Computed values

Calculations on CsTe2O6 [No. 227] with PBEsol yield an electronic DOS in a window of about ±0.4 eV centered on the Fermi energy of 0.068 states/eV per atom. With PBEsol, we obtain for Mg at the Zn position (next to 4 Nb and 8 Zn) in ZrNbZn6 [No. 123] (1 in 24) an electronic DOS in a window of about ±0.4 eV centered on the Fermi energy of 0.529 states/eV per atom.